Relaxed structures from a DFT study of interstitial Te in CdTe (F-43m)

They can include metastable forms and reference structures, such as a clean host or a free molecule. Learned potentials proposed many of the starting structures, and made any amorphous part.

A periodic cell (Cd108Te109, charge +1, net moment 1 μB), relaxed in HSE06:
217
Lattice="0 0 19.6721 0 19.6724 0 -19.6724 0 0" pbc="T T T"
Cd -16.39 3.272 0.003
Cd -9.875 3.277 0.026
Cd -13.125 6.563 0.009
Cd -16.392 9.833 0.005
Cd -9.883 9.891 0.017
Cd -3.281 9.908 0
Cd -19.665 13.13 0.003
Cd -13.129 13.119 0.011
Cd -6.571 13.136 0.013
Cd -16.38 16.38 0.012
Cd -9.849 16.379 0.011
Cd -3.274 16.387 0.008
Cd -19.604 19.605 0.026
Cd -6.568 19.626 0.006
Cd -13.133 19.665 0.007
Cd -3.097 2.999 0.233
Cd -6.783 6.861 0.232
Te -18.03 1.641 1.647
Te -14.759 4.917 1.641
Te -1.644 4.937 1.638
Te -18.038 8.19 1.638
Te -11.491 8.211 1.644
Te -14.762 11.475 1.644
Te -8.206 11.491 1.648
Te -18.027 14.754 1.647
Te -4.919 14.759 1.647
Te -4.943 1.526 1.749
Te -11.493 1.623 1.654
Te -8.308 4.929 1.745
Te -4.89 8.278 1.694
Te -1.628 11.496 1.653
Te -11.488 14.749 1.651
Te -14.762 18.031 1.651
Te -8.213 18.015 1.656
Te -1.63 18.017 1.65
Cd -16.395 -0.002 3.291
Cd -19.666 3.283 3.286
Cd -13.132 3.273 3.283
Cd -6.586 3.281 3.311
Cd -16.394 6.559 3.282
Cd -3.3 6.551 3.307
Cd -13.129 9.847 3.288
Cd 0 9.834 3.28
Cd -6.575 9.892 3.326
Cd -16.395 13.113 3.286
Cd -9.852 13.12 3.295
Cd -3.278 13.128 3.29
Cd -19.661 16.383 3.29
Cd -13.123 16.392 3.288
Cd -6.568 16.379 3.291
Cd -9.85 19.66 3.292
Cd -9.934 6.6 3.375
Cd -3.25 19.586 3.366
Te -14.76 1.635 4.925
Te -8.21 1.625 4.933
Te -1.633 1.64 4.924
Te -18.034 4.92 4.919
Te -4.93 4.912 4.928
Te -14.759 8.197 4.92
Te -8.202 8.21 4.932
Te -1.642 8.193 4.916
Te -18.034 11.471 4.916
Te -11.483 11.473 4.926
Te -4.91 11.498 4.942
Te -8.208 14.749 4.931
Te -14.758 14.751 4.923
Te -1.634 14.755 4.925
Te -18.032 18.031 4.922
Te -11.485 18.027 4.928
Te -11.517 4.899 4.959
Te -4.937 17.993 4.961
Cd -19.662 -0.001 6.56
Cd -16.398 3.276 6.557
Cd -9.84 3.273 6.572
Cd -3.278 3.272 6.563
Cd -13.133 6.569 6.576
Cd -6.567 6.563 6.566
Cd 0.002 6.56 6.558
Cd -16.392 9.842 6.555
Cd -9.845 9.846 6.571
Cd -3.277 9.836 6.56
Cd -19.664 13.116 6.553
Cd -13.119 13.117 6.561
Cd -6.569 13.119 6.572
Cd -16.392 16.393 6.559
Cd -9.845 16.392 6.566
Cd -3.267 16.375 6.58
Cd -13.12 19.67 6.563
Cd -6.566 19.666 6.573
Te -18.031 1.637 8.197
Te -11.482 1.636 8.202
Te -4.919 1.638 8.198
Te -14.75 4.907 8.193
Te -8.198 4.918 8.201
Te -1.639 4.917 8.193
Te -18.028 8.199 8.188
Te -11.475 8.196 8.202
Te -4.919 8.198 8.196
Te -14.753 11.473 8.196
Te -8.201 11.473 8.205
Te -1.637 11.482 8.186
Te -4.922 14.749 8.198
Te -18.03 14.753 8.194
Te -11.48 14.751 8.201
Te -14.756 18.031 8.198
Te -8.208 18.032 8.204
Te -1.632 18.034 8.194
Cd -16.392 -0.001 9.832
Cd -9.848 -0.002 9.837
Cd -13.114 3.276 9.839
Cd -6.563 3.272 9.831
Cd -0.003 3.273 9.826
Cd -16.364 6.571 9.806
Cd -9.838 6.559 9.837
Cd -3.27 6.565 9.824
Cd -13.112 9.841 9.834
Cd -6.563 9.831 9.835
Cd -19.658 9.856 9.812
Cd -16.388 13.119 9.829
Cd -9.843 13.112 9.836
Cd -3.267 13.128 9.821
Cd -19.665 16.395 9.829
Cd -13.118 16.393 9.833
Cd -6.57 16.38 9.822
Cd -3.276 19.667 9.825
Te -17.981 4.9 11.423
Te -1.632 8.221 11.449
Te -4.931 11.507 11.444
Te -4.907 18.004 11.445
Te -14.755 1.637 11.471
Te -8.204 1.64 11.473
Te -1.634 1.627 11.468
Te -11.476 4.92 11.476
Te -4.907 4.914 11.464
Te -14.745 8.199 11.471
Te -8.193 8.189 11.484
Te -18.025 11.479 11.467
Te -11.472 11.47 11.477
Te -14.752 14.753 11.472
Te -8.204 14.752 11.468
Te -1.632 14.759 11.467
Te -18.028 18.031 11.47
Te -11.48 18.03 11.473
Cd -19.546 6.629 12.987
Cd -6.582 19.606 13.049
Cd -13.12 -0.002 13.102
Cd -16.384 3.274 13.115
Cd -9.844 3.282 13.108
Cd -3.257 3.288 13.088
Cd -6.533 6.545 13.093
Cd -13.116 6.56 13.112
Cd -9.837 9.833 13.114
Cd -16.37 9.855 13.099
Cd -3.255 9.911 13.05
Cd -19.655 13.13 13.096
Cd -13.111 13.115 13.105
Cd -6.561 13.128 13.107
Cd -16.388 16.395 13.105
Cd -9.848 16.381 13.101
Cd -3.272 16.388 13.108
Cd -19.666 19.662 13.107
Te -1.5 4.949 14.612
Te -18.024 1.627 14.746
Te -11.483 1.639 14.746
Te -4.917 1.566 14.681
Te -18.006 8.221 14.746
Te -4.941 8.298 14.68
Te -8.208 11.493 14.744
Te -1.627 11.499 14.741
Te -18.025 14.758 14.746
Te -11.482 14.753 14.748
Te -4.919 14.76 14.748
Te -14.752 18.033 14.745
Te -8.209 18.015 14.742
Te -14.751 4.918 14.753
Te -8.195 4.934 14.762
Te -11.473 8.193 14.758
Te -14.743 11.481 14.75
Te -1.636 18.03 14.75
Cd -2.992 6.95 16.125
Cd -6.802 2.987 16.216
Cd -19.646 3.289 16.366
Cd -13.122 3.271 16.39
Cd -16.383 6.565 16.383
Cd -9.864 6.55 16.415
Cd -13.118 9.836 16.39
Cd -19.603 9.918 16.367
Cd -6.556 9.902 16.396
Cd -16.378 13.129 16.379
Cd -9.846 13.126 16.391
Cd -3.266 13.138 16.38
Cd -19.667 16.388 16.385
Cd -13.14 16.372 16.38
Cd -6.567 16.387 16.387
Cd -9.933 19.577 16.36
Cd -3.284 19.647 16.396
Cd -16.382 19.666 16.389
Te -3.89 4.434 17.035
Te -14.756 1.637 18.033
Te -1.562 1.563 18.029
Te -18.023 4.914 18.02
Te -11.487 4.912 18.043
Te -14.754 8.198 18.033
Te -8.25 8.275 18.007
Te -17.998 11.51 18.046
Te -11.499 11.498 18.025
Te -4.918 11.515 18.032
Te -14.756 14.748 18.037
Te -8.205 14.758 18.033
Te -1.634 14.76 18.034
Te -18.002 18.003 18.02
Te -4.92 18.02 18.034
Te -8.32 1.514 18.057
Te -1.554 8.311 18.063
Te -11.524 17.988 18.052
Te -5.817 4.373 18.915
Cd -19.647 6.548 19.649
